Simulation summary

WC run on MnNi₄Si₄Ge₂ [#5] (remark: doubtful: it includes the strain energy of another functional's geometry) finished: energy of mixing from MnNi4Ge6 and MnNi4Si6 in the I-42m structure = 5.791 meV/atom